Computed values

| compound | system | method | remark | result |
|---|---|---|---|---|
| amorphous SiO2 bearing 4.1 OH groups per square nanometer | N atom (in a molecule with no bond to the surface; bonded to 2 C and Hf; one of 3 alike) of intact adsorbed HfCp(NMe2)3, θ = 0.69 nm⁻² | r²SCAN ΔSCF on r²SCAN+rVV10 geometries | its lab check passed, but had no case like this; one small patch, and a learned potential made the glass; the surface is metastable, as it has a lower form; at best metastable, as a reacted form is lower | N 1s BE (vs. E_vac of the adsorbate-free surface, one-point calibration to experiment) 403.45 eV |
| amorphous Si3N4 with 4.3 NH2 and 4.3 NH per nm² | surface N atom (bonded to 3 Si, and to W of the adsorbate; 1.5 Å below the adsorbate-free surface's top heavy atom) beside intact adsorbed WF6, coverage 0.86 per nm² | HSE06 ΔSCF on r²SCAN+rVV10 geometries | its lab check passed, but had no case like this; one small patch, and a learned potential made the glass; the surface is metastable, as it has a lower form; partly dissociated, with a bond stretched by over 18% | N 1s BE (vs. E_vac of the adsorbate-free surface, one-point calibration to experiment) 402.41 eV; N 1s binding energy shift relative to the substrate peak 1.33 eV |